gas-phase reaction SbH2(NHtBu) → SbH2(NH2) + Me2C=CH2; transition-state theory on r²SCAN-D4//PBE0-D3(BJ) (remark: not checked against measurements); common logarithm of the unimolecular rate coefficient in the high-pressure limit (s⁻¹), 200 °C: -14.0; common logarithm of the unimolecular rate coefficient in the high-pressure limit (s⁻¹), 300 °C: -9.2; common logarithm of the unimolecular rate coefficient in the high-pressure limit (s⁻¹), 400 °C: -5.8
amorphous In-Zn-O with In:Zn = 2:1, O atom (bonded to 3 In and 1 Zn; 3.98 Å from the defect) at interstitial H (charge -1; as a hydroxyl; nearest metals Zn at 2.2 Å, In at 2.6 Å, Zn at 2.9 Å, In at 3.1 Å and In at 3.1 Å); r2SCAN (remark: such values missed their lab check; a learned potential made the glass; the structure isn't a minimum in HSE06; it may ionize in a larger cell; metals trap two of the electrons, and in HSE06 such forms are almost never as stable as charge +1; includes a lasting rearrangement of the glass; the sign means little, as η is near 1); ¹⁷O quadrupolar coupling constant C_Q: 2.60 MHz; ηQ: 0.96
α-cristobalite SiO2(101) slab with a surface concentration of 4.9 F atoms per nm², etch step (*O)SiF3 + *Si-F → *O-*Si + SiF4(g) (SiF4 leaving, with a neighbour's F; once the site has reacted with 2 HF), 1.63 nm² surface cell; r²SCAN+rVV10 (remark: this method missed its lab check on desorption); overall reaction energy to the desorbed products: 3.01 eV; energy to desorb the gaseous product: 0.33 eV
gas-phase reaction Li(tfac) → Li + tfac, tfac: trifluoroacetylacetonato; a collision-limit estimate on ωB97M(2)//PBE0-D3(BJ) (remark: not checked against measurements); log10 of the upper-bound first-order rate constant (s⁻¹) in the high-pressure limit at 200 °C: -37.7; log10 of the upper-bound first-order rate constant (s⁻¹) in the high-pressure limit at 300 °C: -28.1; log10 of the upper-bound first-order rate constant (s⁻¹) in the high-pressure limit at 400 °C: -21.4
cubic wolfram (W) (space group Im-3m), Ni solute atom at an W lattice site, coherent TB on (112),; r2SCAN; QTAIM charge of Ni in the site adjacent to the fault plane: -0.33 e; nearest-neighbor distance of Ni on the site nearest the fault plane: 2.704 angstrom; Bader charge of Ni far from the fault: -0.32 e; nearest-neighbor distance of Ni far from the fault: 2.737 angstrom; relaxation volume at a bulk-like site far from the fault plane: -3.9 Å3
alpha-quartz germanium oxide (space group P3121), Mg_Ge center, optimal growth conditions for doping, Mg at -5.38 eV and Ge at -3.08 eV on a chemical-potential scale where the pure elements are 0; r²SCAN with HSE06 band edges (remark: not checked against measurements); formation energy in the +3 charge state with the Fermi level at the valence band maximum: -0.93 eV; formation energy in the +1 charge state with the Fermi level at the valence band maximum: 3.34 eV; formation energy in the 0 charge state with the Fermi level at the valence band maximum: 5.50 eV; formation energy in the -2 charge state with the Fermi level at the valence band maximum: 10.54 eV
amorphous Ga-Zn-O with Ga:Zn = 1:5, Ga atom (bonded to 4 O; 2.31 Å from the defect) at an O vacancy holding two H (charge +2; as one H on metal and a hydroxyl; the missing O was bonded to 2 Ga and 1 Zn; nearest metals Ga at 1.4 Å, Zn at 1.9 Å, Ga at 2.3 Å, Zn at 3.6 Å and Zn at 3.6 Å); HSE06 on r²SCAN geometries (remark: such values missed their lab check; a learned potential made the glass; includes a lasting rearrangement of the glass); nuclear quadrupole coupling constant C_Q of ⁷¹Ga: 26.2 MHz
Ru (0001), bare, reaction Ru(chd)(CO)3 → Ru(chd)(CO)2* + CO* (Ru(chd)(CO)3 = tricarbonyl(1,3-cyclohexadiene)ruthenium), supercell area 1.01 nm², p_gas = 10 Pa; transition-state theory on r²SCAN+rVV10 (remark: this method missed its lab check on sticking probabilities); Ea(from adsorbed state, 250 °C) in the Arrhenius rate law: 0.17 eV; log10 of the frequency factor for reaction of the adsorbed molecule in s⁻¹ at 250 °C: 13.0; log10 of the rate constant from the adsorbed state in s⁻¹ at 250 °C: 11.4; base-10 logarithm of the reverse rate coefficient in s⁻¹ at 250 °C: 4.7; log10 of the probability of reaction per gas-surface collision at 250 °C: 0.0
a-Ta2O5 with an OH site density of 4.7 sites/nm², reaction [C4H9O3P]H* + HfCl4 → [C4H9O3P]HfCl3* + HCl at a full inhibitor layer of butylphosphonic acid (bound by BuPO3H2 + OH* → PC4H10O3* + H2O; 4.7 per nm²), 1.27 nm² supercell; r²SCAN+rVV10 (remark: one patch of a glass that a learned potential made; the slab has a lower form); H–Cl distance between the reacting atoms in the transition state: 1.42 angstrom; Hf–O distance between the reacting atoms in the transition state: 2.14 angstrom; O–H distance between the reacting atoms in the transition state: 1.40 angstrom; Hf–Cl distance between the reacting atoms in the transition state: 2.76 angstrom
amorphous oxide with a metal composition of In:Ga:Zn = 4:2:3, In atom (with a share of the trapped electrons; neighbours O at 2.09, 2.27 and 2.37 Å; nearest metal Zn at 2.74 Å; 2.63 Å from the defect) at interstitial H (charge -1; as a hydroxyl; nearest metals Zn at 2.5 Å, Zn at 2.5 Å, In at 2.6 Å, In at 2.9 Å and In at 3.0 Å); r2SCAN (remark: not checked against measurements; a learned potential made the glass; it may ionize in a larger cell; metals trap two of the electrons, and in HSE06 such forms are almost never as stable as charge +1; without the cell's charged background, about 0.2 eV higher per unit of positive charge; with the core hole its sign may differ); initial-state chemical shift of the In 1s binding energy from its mean in the defect-free film: 0.29 eV; In 1s binding energy shift in the initial-state approximation, relative to the same atom without the defect: 0.20 eV
amorphous InGaZnO4 (cooled at 270 K/ps), O atom (bonded to 2 In and 2 Zn; 2.88 Å from the defect) at an O vacancy (charge 0; the missing O was bonded to 1 In, 1 Ga and 2 Zn; nearest metals Zn at 1.8 Å, Ga at 1.9 Å, In at 2.0 Å, Zn at 2.5 Å and Zn at 3.7 Å); r2SCAN (remark: not checked against measurements; a learned potential made the glass; with the core hole its sign may differ); initial-state chemical shift of the O 1s binding energy from its mean in the defect-free film: 0.03 eV; O 1s binding energy shift in the initial-state approximation, relative to the same atom without the defect: -0.20 eV
freestanding (100)-oriented antipolar Pbca HfO2 thin film with a thickness of 4 cation layers, indices defined for lattice constants 10.0, 5.2, 5.0 Å, nothing adsorbed; r²SCAN+rVV10 (remark: not checked against measurements; it may have no barrier to the lower form; only metastable); surface energy γ (mean of both faces): 2.36 J m-2; ΔE vs. bulk monoclinic (P21/c): 993.4 meV per cation; E − E_min (E_min: lowest energy found for this film): 143 meV per cation; magnitude of the vacuum-level step across the film: 0.00 eV